First-principles data

B2 CoAl [Pm-3m]
functional: r2SCAN
bulk elastic modulus: 177 GPa
experimental value: bulk modulus = 162 GPa (CsCl type)

CuCdGaS3 [C2221], (101) surface
functional: r2SCAN+rVV10
ionization potential (IP): 5.52 eV

InAlTe3 [Cc]
functional: r2SCAN
shear elastic modulus: 14 GPa
modulus of elasticity: 36 GPa

Cu2HgSiS4 [Pmn21]
functional: r2SCAN
phonon thermal conductivity along the c axis at 300 K from r2SCAN Boltzmann transport calculations: 1.55 W/mK